Al₃Ag₂Sc in P6/mmm, no. 191 by DFT (PBEsol) -> DOS near E_F (about ±0.4 eV) 0.325 states/eV per atom
Al₄Ni₂PtRu in P4/mmm, no. 123 by DFT-LDA -> DOS near E_F (about ±0.4 eV) 0.388 states/eV per atom
Ni₃Pt₃Fe₂ in F222, no. 22 by vdW-DF2 -> DOS near E_F (about ±0.4 eV) 1.051 states/eV per atom, spin polarisation of the electronic states near the Fermi level -52.40 %, max. atomic spin moment m_s 2.925 μ_B
Pd₉MnTi₂ in P4/mmm, no. 123, Mg_Mn defect, 1 out of 4 by r2SCAN+rVV10 -> DOS near E_F (about ±0.4 eV) 0.534 states/eV per atom, spin polarisation of the electronic states near the Fermi level 3.94 %, net spin magnetisation per cell 13.07 μ_B, max. atomic spin moment m_s 4.291 μ_B
NiHfGe in Pnma, no. 62 by vdW-DF3-opt2 -> DOS near E_F (about ±0.4 eV) 0.399 states/eV per atom
AgPSe in Pnma, no. 62 by r2SCAN meta-GGA -> DOS near E_F (about ±0.4 eV) 0.120 states/eV per atom
Nb₂TaN₃ in Imm2, no. 44, vanadium replacing Nb (site 2 of 2), 1 out of 8 by DFT (PBEsol) -> DOS near E_F (about ±0.4 eV) 0.145 states/eV per atom
AgBaSi in P2₁3, no. 198, La_Ba defect, 1 out of 8 by OFR2 -> DOS near E_F (about ±0.4 eV) 0.489 states/eV per atom